DFT results

crystal  symmetry  functional  mean Bader charge (Bi) [e]  mean Bader charge (Ga) [e]  mean Bader charge (Al) [e]  mean Bader charge (O) [e]
Bi2Ga2Al2O9  Pbam  r2SCAN  1.92  1.97  2.59  -1.44